Formula & Symmetry & Method & Calculated least direct gap [eV] \\
\hline
La4 O22 Si4 V5 & P-1, #2 & r2SCAN+U & 0.37 \\